Computed values

With GGA-PBEsol, we obtain for an atomic Cl adsorbate on the (111)-oriented surface of aluminum (Al) in Fm-3m (unreconstructed, with the B step (close-packed, with a triangular microfacet), on the vicinal (332) surface with terraces 13.1 Å wide, one Cl per 8.5 Å of step, with Cl in the terrace's middle, bonded to 2 Al of the terrace) a vertical distance above the unrelaxed terrace plane of 2.16 angstrom and a minimum Cl-Al distance of 2.47 angstrom.